DFT-HSE06 gives a F-on-O substitution in SrCa3Hf4O12 (strontium calcium hafnium oxide) in Pm (Wyckoff site 1b, x = 0.09, y = 0.5, z = 0.49) a transition level ε(0/+1) measured from the VBM of 6.06 eV, a transition level ε(0/+1) measured down from the CBM of 0.01 eV, a transition level ε(-1/0) measured from the VBM of 6.07 eV and a transition level ε(-1/0) measured down from the CBM of 0.00 eV.
DFT-r2SCAN gives a Sr2Ca(PO4)2(01-15) slab in R-3m (top layer O, then 2 O) an ESS − EV (filled surface states) of 0.32 eV, an empty surface state depth below EC of 0.95 eV and an isotropic surface stress f (tensile positive) of 1.4 N/m.
r²SCAN with HSE06 band edges gives interstitial H in CuAlCl4 in P-42c (in the growth that favours it most) a formation energy at the VBM for charge state +1 of 0.87 eV, a formation energy at the VBM for charge state 0 of 2.07 eV and a formation energy at the VBM for charge state -1 of 4.28 eV.
r²SCAN with HSE06 band edges predicts that interstitial H in AgInW2O8 (silver indium tungsten oxide) in P2/c (in the growth limit that most favours this defect) has a formation energy ΔEf with the Fermi level at the center of the bandgap of 0.83 eV.
r²SCAN with HSE06 band edges predicts that a S-on-N substitution in Ba3NF3 in P21/m has a transition level ε(0/+1) measured from the VBM of 2.26 eV and a transition level ε(0/+1) measured down from the CBM of 0.01 eV.
DFT-r2SCAN gives a Zn-on-Ga antisite defect neighboring a Ga vacancy in InGaZnO4 (indium gallium zinc oxide) in P2/m (compositionally ordered alloy) (remark: Zn_Ga–v_Ga(+1) can rearrange into a lower defect; the host may rearrange around Zn_Ga–v_Ga(+1); the host may rearrange around Zn_Ga–v_Ga(0)) a transition level ε(0/+1) measured from the VBM of 0.13 eV.
r²SCAN with HSE06 band edges gives a Sb-on-Te substitution in Ba4Nb2TeO12 in R3m a transition level ε(-1/0) measured from the VBM of 1.16 eV and a transition level ε(-1/0) measured down from the CBM of 3.27 eV.
r²SCAN with HSE06 band edges predicts that Ga on Ge's site in Al2GeO4F2 in Pnma (remark: further charges may be stable) has an emission FWHM at 300 K for electron capture in charge state 0 of 0.82 eV.
DFT-r2SCAN predicts that a Cu2GeTeS2(110) slab in Imm2 (top layer a half-occupied layer of Te, then Cu) has a surface energy σ of 0.51 J/m2.
DFT-r2SCAN gives NaBa2OsO6 (sodium barium osmium oxide) in Fm-3m an E_f of -2.21 eV/atom.
r²SCAN with HSE06 band edges gives a La-on-Ca substitution in CaCuSF in P4/nmm (remark: further charges may be stable) a number of unpaired electrons per defect of charge +1 of 0.00 and a number of unpaired electrons per defect of charge 0 of 1.
DFT-HSE06 gives the (10-11) surface plane of BaMg2Sb2 (barium magnesium antimonide) in P-3m1 (top layer Mg, then Sb, from the bulk band edges) a VBM depth below vacuum of 3.94 eV.
DFT-r2SCAN predicts that orthorhombic AgInS2 has a convex hull distance ΔE_hull of 0.0 meV per atom, a cohesive energy Ec of 3.37 eV/atom and a density ρ of 4.83 g/cm³. Experiment gives AgInS2 (chalcopyrite, I-42d) a density of 5 g/cm³ (low-temperature form).
r²SCAN with HSE06 band edges gives Eu on Y's site in YAlO3 in Pnma a transition level ε(0/+1) measured from the VBM of 0.79 eV, a transition level ε(0/+1) measured down from the CBM of 6.57 eV, a transition level ε(-1/0) measured from the VBM of 4.04 eV and a transition level ε(-1/0) measured down from the CBM of 3.32 eV.
r²SCAN+rVV10 gives CePuCl5 in P21/m a Ce–Cl nearest-neighbor distance of 2.82 Å and a Pu–Cl nearest-neighbor distance of 2.86 Å.
DFT-r2SCAN gives the (20-1) surface of jeppeite (K2Ti6O13) in C2/m (ending in K (out of KO) over O, O (out of KO) and Ti) a displacement of surface potassium atoms away from the middle of the slab of -0.14 Å.
DFT-r2SCAN predicts that the (001) surface plane of Ba-Ag-Sn compound BaAgSn3 in I4mm (top layer a half-occupied layer of Ba, then Sn) has an electron work function of 2.76 eV.
r²SCAN+rVV10 gives the (010) surface of BeBr2 in Ibam (ending in Br over Be) a surface energy σ of 0.10 J/m2.
r²SCAN with HSE06 band edges gives interstitial H in alpha-Bi2Mo3O12 (in the growth limit that most favours this defect) a formation energy at the VBM for charge state +1 of -2.02 eV, a formation energy at the VBM for charge state 0 of 0.84 eV and a formation energy at the VBM for charge state -1 of 4.74 eV.
r²SCAN with HSE06 band edges predicts that AgHg2GaS4 (silver mercury gallium sulfide) in I-42m has a p-type pinning level above the valence band edge of 0.52 eV and an EC − EF at the n-type dopability limit of -0.18 eV.
r²SCAN+rVV10 with HSE06 band edges gives a Sn-on-Bi substitution in BiSbTe3 in P2/m (in the growth limit that most favours this defect) a formation energy ΔEf with the Fermi level at the center of the bandgap of -0.04 eV.
DFT-r2SCAN gives the (001) surface of Ca2FeN2 in C2/m (ending in Fe over N) a displacement of surface iron atoms away from the middle of the slab of -0.18 Å.
r²SCAN with HSE06 band edges predicts that Si on V's site in AlVO4 in C2/m (remark: further charges may be stable) has a transition level ε(-1/0) measured from the VBM of 1.57 eV and a transition level ε(-1/0) measured down from the CBM of 2.30 eV.
r²SCAN+rVV10 with HSE06 band edges gives a S vacancy in Zn4(P2S6)3 in C2/m (Wyck. 4i, x/a = 0.4, y/b = 0, z/c = 0.12) (remark: further charges may be stable; From another starting structure this defect rearranged the whole cell, so a lower form exists, its energies are upper limits, and its levels may be wrong) a zero-phonon energy for hole capture at a centre of charge -1 of 2.19 eV, a relaxation energy for hole capture in charge state -1 of 1.46 eV, an average vibrational quantum for hole capture by a center of charge -1 of 13 meV, a lower bound on the Huang–Rhys factor S for hole capture in charge state -1 of 108.3, a classical barrier ΔEb for non-radiative hole capture in the -1 charge state of 0.09 eV and a peak emission energy Eem for hole capture at charge -1 (if radiative) of 0.73 eV.